Task: estimate the r2SCAN+SOC result for the Zn_Ga defect in Sc5Ru4Ga in P4/mmm (1-in-4 replacement) (remark: doubtful: it includes the strain energy of another functional's geometry).
Answer: substitution energy 0.48 eV

Task: estimate the r2SCAN+rVV10 result for the Cr_W defect in 2H-WSe2 (1-in-8 replacement).
Answer: substitution energy 0.69 eV

Q: What does GGA-PBEsol give for the O_S defect in ordered PtS0.5Se0.5 in P-4m2 (1-in-8 replacement)?
A: The substitution energy is 0.90 eV.

Task: estimate the r2SCAN+rVV10 result for Fe substituting for Rh in RhP3 in Im-3 (1 in 8).
Answer: substitution energy 1.08 eV

Task: estimate the HSE result for the Nb_Ta defect in TaVO5 in Pnma (1-in-4 replacement) (remark: doubtful: it includes the strain energy of another functional's geometry).
Answer: substitution energy 0.63 eV

Task: estimate the r2SCAN+rVV10 result for the C_Ni defect in gamma-Ni2SiO4 (1-in-16 replacement).
Answer: substitution energy 6.23 eV

Q: What does GGA-PBEsol give for the Ga_B defect in ZrCo3B2 in P6/mmm (1-in-12 replacement)?
A: The substitution energy is 1.05 eV.

Task: estimate the HSE result for the In_Zn defect (6-fold site) in SrZn5 in P6/mmm (1-in-30 replacement) (remark: doubtful: it includes the strain energy of another functional's geometry).
Answer: substitution energy 0.13 eV

Q: What does SevenNet-0 (machine-learned potential) give for the As_Se defect (site 2 of 2) in Ti3S4Se2 in P3m1 (1-in-8 replacement) (remark: doubtful: it includes the strain energy of another functional's geometry)?
A: The substitution energy is 1.37 eV.

Task: estimate the rev-vdW-DF2 result for the W_Nb defect in NbNi5 in F-43m (1-in-4 replacement) (remark: doubtful: it includes the strain energy of another functional's geometry).
Answer: substitution energy 1.17 eV

Task: estimate the PET-OMat-S (machine-learned potential) result for the Ni_Zn defect (site 1 of 4) in Ir2AgZn9 in P4/mmm (1-in-36 replacement).
Answer: substitution energy -0.25 eV

Q: What does r2SCAN+D3(BJ)-ATM give for the Te_Si defect (site 2 of 2) in α-Si3N4 in P31c (1-in-12 replacement)?
A: The substitution energy is 8.56 eV.